Computed values

With r2SCAN-D4/SMD//B3LYP-D4 with no outer waters, we obtain for the aqueous conversion of [Fe(CH2N5)(H2O)5]⁺ (octahedral, quintet, ligand bound by 1 ring N) to [Fe(CH2N5)(H2O)4]⁺ (trigonal bipyramidal, quintet, ligand bound by 1 ring N) (balanced by liquid water; ligand, in any protonation state: 5-aminotetrazolate) (remark: not checked against measurements) a standard Gibbs free energy change at 25 °C of 11.2 kJ mol⁻¹.
With r2SCAN-D4/SMD//B3LYP-D4 with no outer waters, we obtain for the aqueous conversion of [AsO2(H3SiO4)(OH)]⁻ (tetrahedral, singlet, ligand bound by 1 O, protonated at O ×3) to [As(H3SiO4)(OH)5]⁻ (octahedral, singlet, ligand bound by 1 O, protonated at O ×3) (balanced by liquid water; ligand, in any protonation state: silicate) (remark: not checked against measurements) a standard Gibbs free energy change at 25 °C of 28.7 kJ mol⁻¹.
With PBE0-D3(BJ)/SMD//B3LYP-D4 with no outer waters, we obtain for the aqueous conversion of [Co(C4H5O6)(H2O)4]⁺ (octahedral, quartet, ligand bound by 1 alcohol OH and 1 carboxyl O, protonated at alcohol O, carboxyl O and coordinated alcohol O) to [Co(C4H5O6)(H2O)5]⁺ (octahedral, quartet, ligand bound by 1 carboxyl O, protonated at alcohol O ×2 and carboxyl O) (balanced by liquid water; ligand, in any protonation state: L-tartrate) (remark: not checked against measurements) a standard Gibbs free energy change at 25 °C of 9.9 kJ mol⁻¹.
With PBE0-D3(BJ)/SMD//B3LYP-D4 with no outer waters, we obtain for the aqueous conversion of [Zn(C6H5O7)(OH)(H2O)]²⁻ (distorted trigonal bipyramidal, singlet, ligand bound by 1 alcohol OH and 2 carboxyl O, protonated at coordinated alcohol O) to [Zn(C6H5O7)(OH)]²⁻ (tetrahedral, singlet, ligand bound by 1 alcohol OH and 2 carboxyl O, protonated at coordinated alcohol O) (balanced by liquid water; ligand, in any protonation state: citrate) (remark: not checked against measurements) a standard Gibbs free energy change at 25 °C of -6.0 kJ mol⁻¹.